Calculated properties

Formula	Symmetry	Case	Theory	Remark	A_iso(¹⁷⁷Hf) [MHz]	Axial part (A∥ − A_iso)/2 of the ¹⁷⁷Hf hyperfine tensor [MHz]
hafnia (HfO2)	Pca2_1, orthorhombic	Y-vacancy pair (Y_Hf–Vac_O), charge 0, spin 1/2, on the O site with 3 Hf at a mean 2.10 Å, about C1 symmetry, nucleus: Hf with 6 O at 2.02 to 2.22 Å, 3.57 Å from the atom with the most spin	r²SCAN on HSE06 geometries	hardly checked against measurements for such a metal; the electron may be partly the host's own; the orbital term is left out, and may be large; the isotropic part lacks core polarization	68.5	8.85